Task: estimate the RPBE ΔSCF on r²SCAN+rVV10 geometries result for a surface Mo atom (bonded to O and 10 Mo, and to N of the adsorbate; 1.0 Å below the adsorbate-free surface's top heavy atom) beside intact adsorbed 1,2,4-triazole on (110) surface of molybdenum with a 2×1 superstructure of oxygen in threefold hollows at half-monolayer coverage (adsorbate coverage of 0.89 per nm²) (remark: its lab check passed, but had no case like this).
Answer: Mo 3d5/2 core-level binding energy relative to EF (calibrated against one experimental peak) 228.15 eV and Mo 3d5/2 chemical shift referenced to the substrate's own Mo 3d5/2 line 0.25 eV